At the r²SCAN level, a SnMn<sub>2</sub>Sr<sub>2</sub>O<sub>8</sub>(110) slab (space group C2/m) (film 15.5 angstroms in thickness) shows a net spin moment of 0.46 Bohr magnetons per atom. According to HSE03, CrV<sub>3</sub>Se<sub>8</sub> (space group R-3m) (remark: doubtful: the cells may be in different spin or electronic states, so their differences needn't come from the stated change) has a net spin moment of 0.46 Bohr magnetons per atom. At the BEEF-vdW level, VTiO<sub>4</sub> (space group P2<sub>1</sub>2<sub>1</sub>2<sub>1</sub>) shows a net spin moment of 0.17 Bohr magnetons per atom. At the HSE level, the (10-10) surface of NbCo2 (space group P63/mmc) (4.1 Å film) shows a net spin moment of 1.10 Bohr magnetons per atom.